DFT results

B2GP-PLYP-D3(BJ)//ωB97X-D3(BJ) gives gaseous Co(SiH3)(CO)3 (name: tricarbonyl(silyl)cobalt) (remark: not checked against measurements; the double hybrid and the other functionals disagree; spin-contaminated) an adiabatic ionization energy (AIE) including structural rearrangement of the cation of 9.20 eV, an adiabatic EA with rearrangement of the anion of 0.61 eV and a vertical electron detachment energy of the rearranged anion of 1.45 eV.